Computed values

La14YZr (space group P4/mmm) by r2SCAN meta-GGA (remark: metallic, and in good metals electrons carry most of the heat) -> Pugh's ratio B/G 2.28, longitudinal speed of sound 2.54 km s⁻¹, S-wave velocity V_S 1.34 km s⁻¹, average sound speed v_avg 1.50 km s⁻¹, Debye temp. 135 K, κ_L,min 0.27 W/(m·K)
BaSr2MgO (space group P4/mmm) by r2SCAN+rVV10 -> reflection dip wavelength λ_dip 580 nm, dip reflectance 34 %
PaPoO (space group P4/nmm) by r2SCAN+rVV10 -> density of states at the Fermi level with spin-orbit coupling 0.74 per eV per atom
Bi2AsTe (space group R-3m) by r2SCAN+rVV10 (remark: metallic, and in good metals electrons carry most of the heat) -> Wiedemann-Franz electronic thermal conductivity κ_el at 300 K in PBEsol with spin-orbit coupling 26 W/(m·K), Pugh's ratio B/G 4.33, longitudinal speed of sound 3.05 km s⁻¹, S-wave velocity V_S 1.28 km s⁻¹, average sound speed v_avg 1.45 km s⁻¹, Debye temp. 139 K, κ_L,min 0.33 W/(m·K)
C4H7CdN3O6S (space group P-1) by r2SCAN+rVV10 -> occupation n_2p per N atom 3.5, centre of gravity of the occupied N 2p states with respect to the top of the valence band -6.03 eV, occupation n_1s per H atom 0.4, centre of gravity of the occupied H 1s states with respect to the top of the valence band -7.91 eV, occupation n_3p per S atom 4.5, centre of gravity of the occupied S 3p states with respect to the top of the valence band -1.57 eV
Rb3Na2PuF9 (space group P-3m1) by r2SCAN meta-GGA -> saturation magnetisation μ_0M_s 0.17 T
Sc6BiP4 (space group Cmcm) by r2SCAN meta-GGA -> EFG V_zz (Bi) -23.5 ×10²¹ V/m², electric field gradient asymmetry η at the bismuth nucleus 0.41, absolute value of the nuclear quadrupole coupling constant of bismuth 240 MHz, frequency of the uppermost Bi NQR line 39.5 MHz
barium tetrapolyphosphate (space group P-1) by r2SCAN meta-GGA -> bulk modulus K 52 GPa